Crystal, Symmetry, Theory, Net moment [μB/atom]
PtSi4As2, "Cm, no. 8", r2SCAN+rVV10, 0.00